Compound, Space group, Case, Method, Remark, Result
Cd₃HgS₃Se, "P3m1, no. 156", -, optB88-vdW, -, lowest zone-center optical phonon frequency (negative if imaginary) 25.31 cm-1
AuBiSr, "P6₃/mmc, no. 194", -, LAK, doubtful: it includes the strain energy of another functional's geometry, ΔH_f -0.75 eV/atom
As₂Ga₃Sb, "P3m1, no. 156", +2% biaxial (0001) strain at constant perpendicular cell length, PET-MAD-S 1.6 (machine-learned potential), -, strain energy E_s 8.619 meV atom⁻¹; average in-plane stress (σ_xx + σ_yy)/2 (tensile > 0) 2.658 GPa
SnGeSTe, R3m, +3.38% shear strain between [1-100] and [0001], optB88-vdW, -, CBM effective mass 0.18 mₑ
CGe₅Sn₂, "R3m, no. 160", -, GFN1-xTB (tight binding), -, bulk modulus 71 GPa
MgCu3O4, P3m1, -, DFT-r2SCAN, -, ΔH_f -1.12 eV/atom
AsGa₂InSb₂, "P3m1, no. 156", +1% biaxial (112̄0) strain at constant perpendicular cell length, DFT-PBE, -, computed E_gap 0.00 eV
ordered Cd₀.₂Zn₀.₈Se, "I4̄m2, no. 119", -3% biaxial (100) strain at constant perpendicular cell length, PET-OMAD-S (machine-learned potential), -, strain energy E_s 19.76 meV atom⁻¹; average in-plane stress (σ_xx + σ_yy)/2 (tensile > 0) -4.784 GPa